First-principles data

Y2CoAl4Ge2 (I4/mmm), (001) surface, 9.7 Å film by r²SCAN -> surface formation energy 1.04 J/m2